DFT results

According to r²SCAN+U, Ti3GaO8 (C2/m, #12) (remark: the magnetic order is undecided) has a net magnetic moment of 0.05 μB per atom.
At the r²SCAN+rVV10 level, Bi3Ga5O12 (R3c) shows a net magnetic moment of 0.00 μB per atom.
According to DFT-r2SCAN, In2HgS4 thiospinel has a net magnetic moment of 0.00 μB per atom.
At the DFT-r2SCAN level, Zr2Y2Ba3Si16N28 (P3m1, #156) shows a net magnetic moment of 0.00 μB per atom.
According to DFT-r2SCAN, ZnS (P42/mnm, #136) has a net magnetic moment of 0.00 μB per atom.
According to DFT-HSE06, SnPb7Cs8O12 (Pm, #6) has a net magnetic moment of 0.00 μB per atom.
At the DFT-r2SCAN level, Nb9NaC6S6 (P-31m, #162) shows a net magnetic moment of 0.00 μB per atom.
At the DFT-r2SCAN level, PtW (Pmmn, #59) shows a net magnetic moment of 0.00 μB per atom.
At the r²SCAN+U level, Rh2WO6 (P42/mnm) shows a net magnetic moment of 0.00 μB per atom.
At the DFT-r2SCAN level, Co2PrB2 (I4/mmm, #139) (remark: 4f moments left out) shows a net magnetic moment of 0.00 μB per atom. Experimentally, Co2PrB2 (I4/mmm) has a saturation moment per atom of 0.334 μB.
At the DFT-PBEsol level, Rh3Sn2B (P6/mmm) shows a net magnetic moment of 0.00 μB per atom.
According to DFT-r2SCAN, SnPtRh2 (R-3m, #166) has a net magnetic moment of 0.00 μB per atom.
At the DFT-r2SCAN level, Os3GdNaSi3 (P4/nmm, #129) (remark: the magnetic order is undecided) shows a net magnetic moment of 0.88 μB per atom.
At the DFT-HSE06 level, AlCu3SiSe5 (Cc, #9) shows a net magnetic moment of 0.00 μB per atom.
According to DFT-r2SCAN, Rh4La2SrAs4 (Pmmm, #47) has a net magnetic moment of 0.00 μB per atom.
According to DFT-r2SCAN, GaAc2LaN3 (Cmc21, #36) has a net magnetic moment of 0.00 μB per atom.
According to r²SCANh, Cu2Co3Hf3Sc2Ge2Sb3 (R3m, #160) has a net magnetic moment of 0.00 μB per atom.
At the DFT-r2SCAN level, Cu2S3 (P3m1, #156) shows a net magnetic moment of 0.00 μB per atom.
At the SCAN level, Ir2InO6 (Cmmm, #65) (remark: the magnetic order is undecided) shows a net magnetic moment of 0.18 μB per atom.
At the DFT-r2SCAN level, Al2Mg2LiPTe4 (P21/c, #14) shows a net magnetic moment of 0.00 μB per atom.
At the r²SCAN+rVV10 level, LaHfTaW2MoS10 (P21/m) shows a net magnetic moment of 0.00 μB per atom.
At the DFT-r2SCAN level, GaLaSe3 (Pnma, #62) shows a net magnetic moment of 0.00 μB per atom.
According to r²SCAN+rVV10, Al2Y6N (Fm-3m, #225) has a net magnetic moment of 0.00 μB per atom.
At the DFT-r2SCAN level, NaSnP (P63mc) shows a net magnetic moment of 0.00 μB per atom.